Calculated properties

| Compound | Symmetry | Theory | Net magnetic moment [μB/atom] |
|---|---|---|---|
| VCoSi | Pnma, no. 62 | r²SCAN | 0.0 |
| HfMoGe | Pnma | r²SCAN | 0.0 |